Formula; Space group; Theory; Result; lab value
tetragonal lithium indium telluride; No. 122; HSE06+D3; "calculated lowest direct bandgap 2.47 eV; calculated E_g^SOC 2.16 eV; mass per unit volume 5.08 g/cc; formation energy ΔE_cp relative to the most competing phases -23 meV atom⁻¹"; band gap = 1.46 eV (chalcopyrite), density = 4.87 g/cm³ (tetragonal)
tetragonal PdCrTiO6; No. 102; HSE06 hybrid DFT; calculated VBM–CBM gap 1.95 eV; -
orthorhombic CdCr2SeS3; No. 44; HSE06 hybrid DFT; E_f -0.96 eV atom⁻¹; -
CeAg8Te6; R-3; r2SCAN+rVV10; E_f -0.35 eV atom⁻¹; -